At the DFT-PBEsol level, PtRhMo (I4mm) shows an elastic Debye temperature of 416.1 K. At the r2SCAN+SOC level, a (111)-oriented surface of SnRa$_2$ (Fm$\bar{3}$m) (4.9 Å film) shows a surface energy of 0.30 J/m2. According to HSE03, Co$_3$Fe$_5$B$_8$ (Pm) has a density of states within about 0.4 eV of the Fermi level of 0.286 states/eV per atom, a spin polarisation near the Fermi level of -25.29 % and a largest spin moment on one atom of 2.623 μB. According to DFT-r2SCAN, a (11$\bar{2}$0)-oriented surface of Zn$_4$KP$_3$ (R$\bar{3}$m) (8.0 Å film) has a calculated band gap of 1.46 eV. According to HISS, Ni$_7$MnMg$_4$ (C222$_1$) (middle pair) (remark: doubtful) has a spin polarisation near the Fermi level of -13.05 % and a net spin moment of the cell of 15.17 μB. At the DFT-HSE06 level, a Na atom occupying an In lattice site (Na$_{\mathrm{In}}$) in InTi$_2$N MAX phase (1 in 8) shows a substitution energy of 1.67 eV. At the DD-r2SCANH level, Cu$_2$BaO$_4$ (I4$_1$/a) shows a calculated widest gap near the Fermi level of 1.756 eV and a calculated gap between filled and empty levels of 1.756 eV. According to rVV10, Nb$_2$CSSe (P3m1) has a density of states within about 0.4 eV of the Fermi level of 0.284 states/eV per atom. At the DFT-HSE06 level, a (11$\bar{2}$0)-oriented surface of Ni$_3$CoRu$_2$ (P3m1) (3.9 Å film) (remark: doubtful) shows a work function of 4.14 eV. At the DFT-r2SCAN level, a Be atom occupying a Bi lattice site (Be$_{\mathrm{Bi}}$) in bismuth oxyselenide (I4/mmm) (1 in 10) (remark: doubtful: the moment doesn't fit the electron count, so bands are partly filled on this k-mesh) shows a net spin moment of the cell of 0.750 μB and a largest spin moment on one atom of 0.139 μB. At the PET-OMat-S (machine-learned potential) level, neutral antisite Li on the Ru sublattice (Li$_{\mathrm{Ru}}$) in RuSr$_2$LiO$_6$ (Fm$\bar{3}$m) (40-atom cell, from the pure elements) shows a formation energy of 6.32 eV. According to DFT-PBEsol, a neutral native Y interstitial (Y$_{\mathrm{i}}$) in ScY$_4$P$_5$ (I4/m) (30-atom cell, from the pure elements) has a formation energy of 2.45 eV.